Computed values

monoclinic Cd₃SeTe₂ in Cm, Cm order with 44% unlike pairs by PBE0 (remark: doubtful: it includes the strain energy of another functional's geometry) -> total energy with respect to the Cm configuration with 39% unlike-atom pairs 3.159 meV atom⁻¹
monoclinic MgZn₂O₃ in Cm, Cm order with 44% unlike pairs by DFT-PBE -> total energy with respect to the Cm configuration with 39% unlike-atom pairs -1.348 meV atom⁻¹